{"compound": "rutile HfO2", "space_group": "P42/mnm", "expt.": "HfO2 (monoclinic, P21/c): highest zone-centre phonon 774 cm⁻¹ (highest Raman-active mode, Raman spectroscopy)", "method": "optB86b-vdW", "remark": "without LO-TO splitting", "highest phonon wavenumber at q = 0 (without LO–TO splitting) [cm^-1]": 795}
{"compound": "2H-AgGaO2", "space_group": "P6_3/mmc", "expt.": "AgGaO2 (α, delafossite, R-3m): band gap 2.38 eV", "method": "PBE+D3", "calculated band gap E_g [eV]": 0.59}
{"compound": "Sc2AuSn", "space_group": "F-43m", "method": "PET-MAD-S 1.6 (machine-learned potential)", "remark": "without LO-TO splitting", "highest phonon wavenumber at q = 0 (without LO–TO splitting) [cm^-1]": 188}
{"compound": "Sn2SiGeO8", "space_group": "Immm", "method": "rigid-ion Morse (force field)", "bulk elastic modulus [GPa]": 253}
{"compound": "MnCoTe2S2", "space_group": "Pm", "method": "PET-OMat-S (machine-learned potential)", "G_Hill [GPa]": 61.57, "Hill Young's modulus E_H [GPa]": 156.7}
{"compound": "P4S3Se3", "space_group": "Cm", "system": "+2.4% biaxial strain in the (001) plane", "method": "PBE+D3(BJ)", "lattice parameter along the a axis [Å]": 13.11, "unit-cell edge length b [Å]": 3.564, "c lattice constant [Å]": 8.795, "ρ_calc [g/cm^3]": 3.697, "mean nearest-neighbour distance [Å]": 2.319, "minimum distance from Se to its nearest neighbors [Å]": 2.316}
{"compound": "LaBiSc2O6", "space_group": "P-3m1", "method": "PBE", "remark": "without LO-TO splitting", "highest phonon wavenumber at q = 0 (without LO–TO splitting) [cm^-1]": 646}
{"compound": "BiSb", "space_group": "P2/m", "method": "MS2", "atomic volume [Å^3/atom]": 32.1}